Calculated properties

Calculations on a sheet of Janus SnSSe in P3m1 (1 layer) with r2SCAN+D3(BJ) (remark: doubtful: it includes the strain energy of another functional's geometry) yield a heat of formation of -0.42 eV per atom.

Calculations on a sheet of CuNi2I6 in C2/m (1 layer) with HSEsol (remark: not the ground state) yield a calculated band gap of 0.00 eV.

With PBEsol, we obtain for the (11-20) surface of In2GaSb3 in P3m1 (4.5 Å film) a VBM depth below vacuum of 4.84 eV.

With GFN1-xTB (tight binding), we obtain for 1T-titanium disulphide (under +3% of biaxial strain in the (0001) plane) (remark: doubtful: it relaxed to a cell whose proportions differ from the given one's by over 8%) a density of electronic states g(E) within roughly 0.4 eV on either side of the Fermi level of 0.606 states/eV per atom.

With PBEsol, we obtain for a neutral Li interstitial (Li_{i}) in Si2CGe in #160 (32-atom cell) a density of electronic states g(E) within roughly 0.4 eV on either side of the Fermi level of 0.236 states/eV per atom.

With r2SCAN, we obtain for MnFe2Co2Ni7 in #10 a total magnetic moment per atom of 1.46 Bohr magnetons per atom.

Calculations on the (101) Zr2Rh surface in #140 (4.2 Å film) with r2SCAN yield an average nearest-neighbor distance of 2.561 Å, a height difference between the highest and lowest nuclei in the film of 2.565 Å and a minimum interatomic distance of 2.495 Å.

With revPBE+D3, we obtain for the (11-20) surface of KMgAs in P63mc (4.5 Å film) a VBM depth below vacuum of 2.54 eV.

Calculations on the (11-20) ordered Hf0.5Zr0.5 surface in #187 (7.9 Å film) with PET-OMat-S (machine-learned potential) yield an E_surf of 1.76 J m-2.

Calculations on HfSn2S5Se in #8 with PET-OMat-S+D3(BJ) (machine-learned potential) yield a VRH shear modulus G of 21.56 GPa, a VRH Young's modulus of 54.10 GPa and an isotropic Poisson ratio (VRH) of 0.255.

Calculations on ordered ZnS0.6Te0.1Se0.3 in #1 with Stillinger-Weber (force field) yield a VRH shear modulus G of 33.93 GPa, a VRH Young's modulus of 89.47 GPa, a highest Γ-point phonon frequency of the simulation cell of 446.5 cm-1 and a mixing enthalpy with respect to C2 Zn5S3Se2 and C2 Zn5S3Te2 of 4.313 meV/atom.

Calculations on a free-standing 2D crystal of β-CdH2O2 (1 layer) with r2SCAN (remark: doubtful) yield a harmonic average of the effective mass of holes over crystal directions of 1.289 m_e.

With rev-vdW-DF2, we obtain for a thin film exposing the (010) face of ordered TaAs0.5P0.5 (about 8 Å thick ({100} on the underlying tetragonal axes), with Sb for the outermost As) a density of electronic states g(E) within roughly 0.2 eV on either side of the Fermi level of 0.589 states/eV per atom.

With optB88-vdW, we obtain for ordered W0.5Mo0.5Ge0.5Si1.5 in #8 (remark: doubtful: it includes the strain energy of another functional's geometry) a heat of formation of -0.12 eV per atom.

Calculations on the (11-20) Sr2CaF6 surface in #164 (7.9 Å film) with HSE06@PBE yield a VBM depth below vacuum of 8.39 eV.

Calculations on the (11-20) cadmium metaarsenate surface in #162 (7.3 Å film) with PBEsol yield an average nearest-neighbor distance of 1.844 Å, a height difference between the highest and lowest nuclei in the film of 6.846 Å and a minimum interatomic distance of 1.690 Å.

With r2SCAN, we obtain for a neutral Ag monovacancy (VAg) in CuAgBr2 in #115 (32-atom cell) an average outward relaxation of the first-neighbor shell around the defect of -0.146 Å and a max. displacement of host atoms of 0.162 Å.

With PET-OMAD-S+D3(BJ) (machine-learned potential), we obtain for the (11-20) surface of Mg3ZnO4 in R-3m (7.5 Å film) an E_surf of 2.65 J m-2.

With optB86b-vdW, we obtain for Cd substituting for Ga (site 2 of 2) in In3Ga2Al3N8 in P3m1 (1 in 6) a calculated largest E_g near the Fermi energy of 0.602 eV and a calculated ε(lowest unoccupied) − ε(highest occupied) of 0.000 eV.

Calculations on the (100) monoclinic InGaO3 surface (6.5 Å film) with HSE06@PBE (remark: doubtful: differences from other cells or methods may come from unequal k-meshes, smearings or other settings) yield a calculated band gap of 3.36 eV. Experiment gives bulk InGaO3 (β-Ga2O3 type, C2/m) a band gap of 3.3 eV (approximate).

With PBEsol, we obtain for Pb at the Ag position (PbAg) in CoAgAl in #156 (1 in 9) a substitutional energy of 0.55 eV.

With TPSS, we obtain for a (010) film of ZrO2 (about 8 Å thick) a conduction band minimum below the vacuum level of 1.42 eV.

Calculations on Zn2In3GaTe8 in C2 with PBEsol yield a volume per atom of 31.9 Å3/atom.

With optB86b-vdW, we obtain for a free-standing 2D crystal of SnPtS2Se2 in #10 (1 layer) a conduction band minimum below the vacuum level of 4.89 eV.